{"compound": "TmGeO", "space_group": "P-3m1", "method": "DFT-r2SCAN", "mass per unit volume [g/cm3]": 8.44, "signed distance to the hull of all other phases (positive above) [meV atom⁻¹]": 38}
{"compound": "HgAgPd2", "space_group": "P4/mmm", "method": "DFT-r2SCAN", "mass per unit volume [g/cm3]": 12.88, "signed distance to the hull of all other phases (positive above) [meV atom⁻¹]": 29, "atomisation energy per atom [eV/atom]": 3.04, "D(E_F) [per eV per atom]": 0.22}